monoclinic ordered W₀.₅Mo₀.₅Te₂ (Cm), ultrathin sheet, 2 layers by BLYP (remark: doubtful) => electron affinity 3.46 eV
CSi3 (R3m), P substituting for Si (next to 3 C), 1 in 21 by revPBE (remark: doubtful) => density of states within about 0.4 eV of the Fermi level 0.150 states/eV per atom
tetragonal ZrAgGe (I4/mmm) by GGA-PBE (remark: doubtful: it includes the strain energy of another functional's geometry) => energy of formation -0.48 eV/atom
orthorhombic Nb₂SnS (010) surface (Imm2), 3.5 Å film by GGA-PBEsol => calculated band gap 0.00 eV
monoclinic ordered Ga₀.₇₅Al₀.₁₂₅In₀.₁₂₅N (Cm) by HSEsol => calculated band gap 2.69 eV
fluorite-type PbF₂ (111) surface, 10.2 Å film by r²SCAN (remark: doubtful: it includes the strain energy of another functional's geometry) => surface energy 0.27 J/m2
hexagonal CaEu (P6̄m2) by MACE-MPA-0 (machine-learned potential) => volume 42.8 Å³/atom
tetragonal ZnSe (P4/nmm), ultrathin sheet, 1 layer by PBE+D3(BJ) => ionization energy 5.90 eV; vs measured: ZnSe (F-43m): ionisation energy 6.82 eV (vacuum-cleaved surface)